DFT-PBEsol run on ordered Si₀.₅Sn₀.₅ (space group R-3m) finished: density = 4.582 g/cm³, mean distance to the nearest neighbour = 2.540 Å, lattice constant a = 4.185 Å, lattice constant c = 42.10 Å, mean distance from the Sn site to its 4 nearest neighbours = 2.711 Å
vdW-DF-cx run on NbVC (space group P3m1), +3% biaxial strain in the (11-20) plane finished: density of states within about 0.2 eV of the Fermi level = 0.517 states/eV per atom, energy relative to the unstrained cell = 30.30 meV/atom, mean in-plane stress, positive in tension = 12.66 GPa